PBEsol gives Si substituting for O (next to 2 Mg and 2 Mo) in Mg2Mo3O8 (P63mc) (1 in 16) a mean dopant-site bond length (CN = 4) of 1.819 Å.